Ho2Hg (Pnma) by DFT (r2SCAN) → volume 26.7 Å³/atom